Q: What does SevenNet-l3i5 (machine-learned potential) give for Mo<sub>2</sub>Sn<sub>2</sub>S<sub>7</sub>Se [Pm, monoclinic] (remark: doubtful: it includes the strain energy of another functional's geometry)?
A: The ΔH<sub>f</sub> is -0.3 eV per atom.

Task: estimate the PBE+D4 result for InTlP<sub>2</sub> [R3m, rhombohedral] (remark: without LO-TO splitting).
Answer: ω<sub>max</sub>(Γ) 313 cm^-1

Task: estimate the r2SCAN meta-GGA result for SnSiGe<sub>2</sub> [P-4m2, tetragonal] (-1% isotropic strain within the (001) plane).
Answer: ΔE vs. the undeformed cell 2.092 meV per atom and avg. in-plane stress (+ = tension) -1.292 GPa

Q: What does RPBE give for S [P3121] (remark: doubtful: it relaxed to a cell whose proportions differ from the given one's by over 8%; without LO-TO splitting)?
A: The ω<sub>max</sub>(Γ) is 478 cm^-1.
In the lab, S (orthorhombic (rhombic), Fddd) shows a highest zone-centre phonon of 477 cm⁻¹ (100 K, Raman-active Ag internal mode, Raman scattering).

Q: What does HSE06@PBE give for a two-dimensional crystal of MoSSe?
A: The theoretical electronic band gap is 2.0 eV.

Task: estimate the PBE+D3(BJ) result for rock-salt LiBr.
Answer: electron band mass 0.35 m0

Q: What does DFT (PBE) give for GaIn<sub>2</sub>P<sub>3</sub> [Cc, monoclinic]?
A: The B<sub>0</sub> is 62 GPa.

Task: estimate the r²SCAN+rVV10 result for NiIn<sub>2</sub>F<sub>4</sub> [I4/mmm, tetragonal] (remark: not the ground state; doubtful: it includes the strain energy of another functional's geometry).
Answer: ΔH<sub>f</sub> -1.9 eV per atom